Calculated properties

Task: estimate the a dielectric-dependent hybrid + SOC result for a β-Al0.25In0.25Ga1.5O3/β-AlGaO3 heterostructure (substrate: β-Ga2O3(−201)) (remark: this method failed a lab check: barrier for holes).
Answer: ΔEv (first layer relative to the second layer) 0.303 eV

Task: estimate the HSE06 + SOC result for a gallium nitride/Al0.375Ga0.625N heterostructure (substrate: Al0.375Ga0.625N(10−10)) (remark: this method failed a lab check: barrier for holes).
Answer: ΔEv (first layer relative to the second layer) 0.324 eV

Q: What does a dielectric-dependent hybrid + SOC give for a Ba0.5Pb0.5Hf0.5Ti0.5O3/BaHf0.5Sn0.5O3 heterostructure (substrate: SrZr0.5Hf0.5O3(001))?
A: The ΔEv (first layer relative to the second layer) is 0.928 eV, the computed energy gap of the first layer is 3.60 eV and the computed energy gap of the second layer is 6.69 eV.

Task: estimate the HSE06 + SOC result for a gallium arsenide/MgS0.875Te0.125 heterostructure (substrate: MgS(110)).
Answer: ΔEv (first layer relative to the second layer) 1.65 eV, computed energy gap of the first layer 1.31 eV and computed energy gap of the second layer 3.44 eV

Task: estimate the a dielectric-dependent hybrid + SOC result for a strontium germanate/Sr0.5Pb0.5TiO3 heterostructure (substrate: SrTiO3(001)).
Answer: ΔEv (first layer relative to the second layer) -1.06 eV, computed energy gap of the first layer 2.21 eV and computed energy gap of the second layer 2.54 eV

Task: estimate the HSE06 + SOC result for a Zn0.8125Cd0.125Mg0.0625S0.3125Te0.6875/Al0.4375Ga0.5625As0.3125Sb0.6875 heterostructure (substrate: Hg0.25Mg0.75Se(110)).
Answer: ΔEv (first layer relative to the second layer) -0.727 eV, computed energy gap of the first layer 1.59 eV and computed energy gap of the second layer 1.16 eV

Task: estimate the HSE06 + SOC result for an Al0.625Ga0.375N/gallium nitride heterostructure (substrate: GaN(0001)) (remark: this method failed a lab check: barrier for holes).
Answer: ΔEv (first layer relative to the second layer) -0.362 eV

Q: What does HSE06 + SOC give for an InAs0.375P0.625/Cd0.6875Mg0.3125Se0.8125Te0.1875 heterostructure (substrate: GaSb(110))?
A: The ΔEv (first layer relative to the second layer) is 0.677 eV, the computed energy gap of the first layer is 0.579 eV and the computed energy gap of the second layer is 1.76 eV.

Task: estimate the a dielectric-dependent hybrid + SOC result for a β-AlGaO3/β-Al0.5Ga1.5O3 heterostructure (substrate: β-Ga2O3(010)) (remark: this method failed a lab check: barrier for holes).
Answer: ΔEv (first layer relative to the second layer) -0.0777 eV

Task: estimate the a dielectric-dependent hybrid + SOC result for a β-Al1.5In0.25Ga0.25O3/β-Al0.75Ga1.25O3 heterostructure (substrate: β-Al1.5In0.25Ga0.25O3(001)) (remark: this method failed a lab check: barrier for holes).
Answer: ΔEv (first layer relative to the second layer) -0.186 eV

Task: estimate the a dielectric-dependent hybrid + SOC result for a K0.5Ag0.5Ta0.5Nb0.5O3/Ba0.5Pb0.5TiO3 heterostructure (substrate: SrTiO3(001)).
Answer: ΔEv (first layer relative to the second layer) -0.672 eV, computed energy gap of the first layer 3.00 eV and computed energy gap of the second layer 2.46 eV

Q: What does HSE06 + SOC give for an Al0.4375Ga0.5625N/In0.0625Al0.9375N heterostructure (substrate: AlN(0001)) (remark: this method failed a lab check: barrier for holes)?
A: The ΔEv (first layer relative to the second layer) is 0.278 eV.

Task: estimate the a dielectric-dependent hybrid + SOC result for a β-In0.25Ga1.75O3/β-Al0.5In0.25Ga1.25O3 heterostructure (substrate: β-Al0.5In0.5GaO3(001)) (remark: this method failed a lab check: barrier for holes).
Answer: ΔEv (first layer relative to the second layer) -0.0864 eV

Task: estimate the HSE06 + SOC result for a Zn0.0625Cd0.9375S/In0.9375Ga0.0625As0.875P0.125 heterostructure (substrate: Hg0.5Cd0.5S(110)).
Answer: ΔEv (first layer relative to the second layer) -1.45 eV, computed energy gap of the first layer 2.08 eV and computed energy gap of the second layer 0.501 eV

Q: What does a dielectric-dependent hybrid + SOC give for a lead zirconate/Ba0.5Sr0.5ZrO3 heterostructure (substrate: PbZrO3(001))?
A: The ΔEv (first layer relative to the second layer) is 1.13 eV, the computed energy gap of the first layer is 3.49 eV and the computed energy gap of the second layer is 5.49 eV.

Q: What does HSE06 + SOC give for an indium phosphide/Hg0.1875Mg0.8125Se heterostructure (substrate: InP(110))?
A: The ΔEv (first layer relative to the second layer) is 0.810 eV, the computed energy gap of the first layer is 1.38 eV and the computed energy gap of the second layer is 2.46 eV.

Q: What does HSE06 + SOC give for an Al0.6875Ga0.3125N/gallium nitride heterostructure (substrate: GaN(10−10)) (remark: this method failed a lab check: barrier for holes)?
A: The ΔEv (first layer relative to the second layer) is -0.360 eV.

Q: What does HSE06 + SOC give for GaN/Al0.125Ga0.875N on GaN(10−10) (remark: this method failed a lab check: barrier for holes)?
A: The ΔEv (first layer relative to the second layer) is 0.0714 eV.

Q: What does HSE06 + SOC give for a germanium/magnesium sulfide heterostructure (substrate: MgS0.6875Se0.3125(110))?
A: The ΔEv (first layer relative to the second layer) is 3.26 eV, the computed energy gap of the first layer is 0.429 eV and the computed energy gap of the second layer is 4.34 eV.

Q: What does HSE06 + SOC give for a zinc oxide/Mg0.375Zn0.625O heterostructure (substrate: Mg0.375Zn0.625O(0001)) (remark: this method failed a lab check: barrier for holes)?
A: The ΔEv (first layer relative to the second layer) is 0.366 eV.

Q: What does a dielectric-dependent hybrid + SOC give for a La0.5Bi0.5Al0.5Sc0.5O3/Sr0.5Pb0.5Sn0.5Ti0.5O3 heterostructure (substrate: K0.5Ag0.5NbO3(001))?
A: The ΔEv (first layer relative to the second layer) is -0.202 eV, the computed energy gap of the first layer is 3.88 eV and the computed energy gap of the second layer is 3.84 eV.

Q: What does a dielectric-dependent hybrid + SOC give for a β-Ga2O3/β-AlGaO3 heterostructure (substrate: β-AlIn0.25Ga0.75O3(001)) (remark: this method failed a lab check: barrier for holes)?
A: The ΔEv (first layer relative to the second layer) is 0.136 eV.

Q: What does a dielectric-dependent hybrid + SOC give for SrTiO3/YInO3 on YInO3(001)?
A: The ΔEv (first layer relative to the second layer) is 0.229 eV, the computed energy gap of the first layer is 3.34 eV and the computed energy gap of the second layer is 4.80 eV.

Task: estimate the a dielectric-dependent hybrid + SOC result for a β-In0.25Ga1.75O3/β-Al0.25Ga1.75O3 heterostructure (substrate: β-Al0.25Ga1.75O3(−201)) (remark: this method failed a lab check: barrier for holes).
Answer: ΔEv (first layer relative to the second layer) 0.160 eV

Q: What does a dielectric-dependent hybrid + SOC give for a β-Al0.25Ga1.75O3/β-Al1.25In0.5Ga0.25O3 heterostructure (substrate: β-Ga2O3(010)) (remark: this method failed a lab check: barrier for holes)?
A: The ΔEv (first layer relative to the second layer) is 0.166 eV.

Task: estimate the HSE06 + SOC result for CdS0.75Te0.25/In0.5Al0.5As on InP(110).
Answer: ΔEv (first layer relative to the second layer) -0.439 eV, computed energy gap of the first layer 1.38 eV and computed energy gap of the second layer 1.42 eV

Q: What does HSE06 + SOC give for a germanium/Al0.25Ga0.75P0.75Sb0.25 heterostructure (substrate: Ge(110))?
A: The ΔEv (first layer relative to the second layer) is 0.611 eV, the computed energy gap of the first layer is 0.716 eV and the computed energy gap of the second layer is 1.59 eV.

Task: estimate the HSE06 + SOC result for InP/Hg0.25Cd0.75S0.8125Te0.1875 on InP(110).
Answer: ΔEv (first layer relative to the second layer) 0.184 eV, computed energy gap of the first layer 1.38 eV and computed energy gap of the second layer 1.19 eV

Q: What does a dielectric-dependent hybrid + SOC give for an yttrium indium oxide/YLuO3 heterostructure (substrate: BaSn0.5Ti0.5O3(001))?
A: The ΔEv (first layer relative to the second layer) is -0.409 eV, the computed energy gap of the first layer is 4.72 eV and the computed energy gap of the second layer is 6.36 eV.

Task: estimate the HSE06 + SOC result for a germanium/gallium arsenide heterostructure (substrate: GaAs(110)).
Answer: ΔEv (first layer relative to the second layer) 0.583 eV, computed energy gap of the first layer 0.711 eV and computed energy gap of the second layer 1.30 eV
Experimentally, the interface of GaAs with Ge has a valence band offset of 0.54 eV (Ge's edge is the higher).

Task: estimate the HSE06 + SOC result for a Mg0.1875Zn0.8125O/Mg0.375Zn0.625O heterostructure (substrate: ZnO(0001)) (remark: this method failed a lab check: barrier for holes).
Answer: ΔEv (first layer relative to the second layer) 0.221 eV

Task: estimate the HSE06 + SOC result for a germanium/Cd0.625Mg0.375S heterostructure (substrate: Ge(110)).
Answer: ΔEv (first layer relative to the second layer) 2.26 eV, computed energy gap of the first layer 0.716 eV and computed energy gap of the second layer 2.81 eV